{"formula": "trigonal WTi2O6", "sg": "P-31m, No. 162", "xc": "SCAN", "E_f [eV per atom]": -2.84}
{"formula": "triclinic C3H6N8", "sg": "P-1, No. 2", "case": "1 GPa", "xc": "rVV10", "lowest zone-centre optic mode frequency (negative when imaginary) [1/cm]": 57.78}
{"formula": "tetragonal LiO2Br", "sg": "P4_2/ncm, No. 138", "xc": "LDA", "remark": "doubtful: it relaxed to a cell whose proportions differ from the given one's by over 8%", "volume [Å3/atom]": 12.3}
{"formula": "orthorhombic AuS2TaO7", "sg": "Cmcm, No. 63", "xc": "r2SCAN+D3(BJ)", "electron band mass [m_e]": 0.84}
{"formula": "tetragonal Li5PS", "sg": "P4/mmm, No. 123", "xc": "r²SCAN", "electron band mass [m_e]": 0.51}
{"formula": "monoclinic Cu6V2S4TeSe3", "sg": "Cm, No. 8", "case": "(001)-plane biaxial strain: +1%", "xc": "GGA-PBEsol", "volume [Å3/atom]": 20.6}
{"formula": "tetragonal BaInSiF", "sg": "P4/nmm, No. 129", "xc": "GGA-PBEsol", "E_f [eV per atom]": -1.59}
{"formula": "cubic LuPd2Sb", "sg": "Fm-3m, No. 225", "xc": "MACE-MPA-0 (machine-learned potential)", "remark": "doubtful: the cell is unstable against strain in DFT", "bulk modulus K [GPa]": 114}
{"formula": "monoclinic Tl4CdHgSe4", "sg": "P2/m, No. 10", "xc": "r²SCAN", "optical absorption threshold at 10 per micron [eV]": 1.880, "reflectance (589 nm) [%]": 36.56, "optical constant n at 589 nm": 3.917, "extinction coefficient k at 589 nm": 0.721, "optical constant n at 193 nm": 1.138, "extinction coefficient k at 193 nm": 1.785}
{"formula": "cubic TiPtGe", "sg": "P-43m, No. 215", "xc": "r²SCAN", "D_calc [g/cm^3]": 9.566, "average nearest-neighbour interatomic distance [Å]": 2.576, "lattice parameter a [Å]": 6.029}
{"formula": "orthorhombic Ga2GeTe", "sg": "Aem2, No. 39", "xc": "MACE-MPA-0 (machine-learned potential)", "E_f [eV per atom]": -0.16}
{"formula": "trigonal Ba2CoZnO2S2", "sg": "P3m1, No. 156", "xc": "CHGNet 0.3.0 (machine-learned potential)", "second-order elastic constant C44 [GPa]": 9.52, "ν_VRH": 0.418, "longitudinal sound speed in the polycrystalline material [km s⁻¹]": 3.590, "polycrystalline transverse sound velocity [km s⁻¹]": 1.344, "Debye temperature ΘD from the average sound velocity [K]": 162.5}